HfZr₂CN₂ (Imm2), sheared by +3.6% between the [001] and [100] axes
functional: DFT-PBE
average DOS within approximately ±0.2 eV of the Fermi level: 0.281 states/eV per atom
strain energy per atom: 9.968 meV atom⁻¹
shear stress τ: 7.276 GPa

rock-salt InAs (Fm-3m)
functional: DFT-PBEsol
average DOS within approximately ±0.2 eV of the Fermi level: 0.567 states/eV per atom
avg. Fermi velocity v_F: 8.502 10⁵ m/s

Nb4VC5 (R-3m)
functional: DFT-r2SCAN
average DOS within approximately ±0.2 eV of the Fermi level: 0.419 states/eV per atom

ZrCd₃ (I4/mmm)
functional: DFT-PBE
average DOS within approximately ±0.2 eV of the Fermi level: 0.476 states/eV per atom